Simulation summary

AsBa2PSn (P21/m); HSE06; calculated band gap 0.4 eV
SnTeZr (I4/mmm); HSE06; calculated band gap 0.0 eV
CaFe5O7 (P21/m); r2SCAN+U; electron density of states mass 6.8 m_e; effective density of conduction states at 300 K 4.5e+20 per cm³; distance to the next conduction band of its spin 0.20 eV; hole mass 6.7 m_e; hole density of states mass 15 m_e; effective density of valence states at 300 K 1.5e+21 per cm³
LaBSe3 (P21/c); r2SCAN shifted to the HSE06 gap; calculated onset above band gap 0.43 eV; onset of direct absorption at 10 per μm 2.57 eV; direct absorption at 589 nm 0.00 per μm; efficiency of an ideal solar cell 0.5 μm thick by direct absorption 13.9 %
Ga3Nb2Zn3 (Pmmm); r²SCAN; electrons per atom (filled shells, Ga 4p) 2.5; band centre from the Fermi level (filled shells, Ga 4p) -4.46 eV
B2CNdNi2 (I4/mmm); r²SCAN; shear modulus 78.2 GPa; Young's modulus 205 GPa; Poisson ratio 0.31; density 7.25 g/cm³; hydrostatic bulk modulus 184 GPa; universal anisotropy index 0.38
B2LaRh2 (Fddd); r²SCAN; field gradient Vzz (La) 8.71 ×10²¹ V/m²; field gradient's asymmetry (La) 0.65; quadrupole coupling size (La) 43.4 MHz; highest NQR line (La) 8.88 MHz; field gradient Vzz (Rh) 7.09 ×10²¹ V/m²; field gradient's asymmetry (Rh) 0.58
tavorite-type FFeLiO4S; r2SCAN+U; elastic constant (C24) 9.8 GPa; elastic constant (C25) -2.4 GPa; elastic constant (C26) -12.4 GPa; elastic constant (C34) -3.9 GPa; elastic constant (C35) -6.2 GPa; elastic constant (C36) -4.6 GPa